Simulation summary

At the r2SCAN with half a core hole level, an O atom (of a hydroxyl; neighbours Ga at 1.91 Å (which has 4 O), Zn at 2.19 Å (4 O), In at 2.37 Å (6 O); H at 0.989 Å; 0.99 Å from the defect) at interstitial H (charge +1; as a hydroxyl; nearest metals Ga at 2.3 Å, Zn at 2.3 Å, Ga at 2.4 Å, Ga at 2.5 Å and In at 2.8 Å) in amorphous In-Ga-Zn oxide (In:Ga:Zn = 1:4:1) (1 eV broadening, energy scale calibrated to ZnO's measured peak) (remark: not checked against measurements; a learned potential made the glass) shows an O K-edge absorption cross section at the 1st of 2 peaks of 1.10 Mb and an O K-edge XAS peak cross-section (peak 2 of 2) of 1.61 Mb.

At the LAK with a full core hole on r2SCAN geometries level, an O atom (neighbours Ga at 1.87 Å (which has 4 O), Ga at 1.88 Å (4 O), Ga at 1.90 Å (4 O)) in a-In-Ga-O (cation ratio In:Ga = 1:5) (quenched structure 3 without defects, reorganized into a lower-energy form, spectrum broadened by 1 eV, energy scale aligned using the measured ZnO peak) (remark: not checked against measurements; a learned potential made the glass) shows an O K-edge absorption cross section at the 1st of 3 peaks of 1.13 Mb, an O K-edge XAS peak cross-section (peak 2 of 3) of 1.12 Mb and an O K-edge NEXAFS cross section at the 3rd of 3 maxima of 1.01 Mb.

At the LAK with a full core hole on r2SCAN geometries level, an O atom (neighbours Zn at 1.96 Å (which has 5 O), Zn at 2.01 Å (4 O), Zn at 2.09 Å (4 O), In at 2.13 Å (5 O)) in amorphous InGaZnO4 (cooled at 3 K/ps) (defect-free, quenched sample 7, 1 eV broadening, energy scale calibrated to ZnO's measured peak) (remark: not checked against measurements; a learned potential made the glass) shows an O K-edge absorption cross section at the 1st of 4 peaks of 1.34 Mb, an O K-edge XAS peak cross-section (peak 2 of 4) of 0.73 Mb, an O K-edge NEXAFS cross section at the 3rd of 4 maxima of 0.56 Mb and a peak absorption cross section σ_peak at the oxygen K edge (4th peak out of 4) of 0.37 Mb.

At the r2SCAN with a full core hole level, an O atom (neighbours Zn at 1.95 Å (which has 3 O), Zn at 1.99 Å (4 O), Ga at 2.06 Å (5 O), Zn at 2.11 Å (5 O); 2.63 Å from the defect) at an O vacancy (charge +2; the missing O was bonded to 4 Zn; nearest metals Zn at 2.2 Å, Zn at 2.6 Å, Zn at 2.8 Å, Ga at 3.1 Å and Zn at 3.3 Å) in amorphous Ga-Zn oxide (Ga:Zn = 1:2) (1 eV broadening, energy scale calibrated to ZnO's measured peak) (remark: not checked against measurements; a learned potential made the glass; includes a lasting rearrangement of the glass) shows an O K-edge absorption cross section at the 1st of 3 peaks of 1.26 Mb, an O K-edge XAS peak cross-section (peak 2 of 3) of 0.67 Mb and an O K-edge NEXAFS cross section at the 3rd of 3 maxima of 0.44 Mb.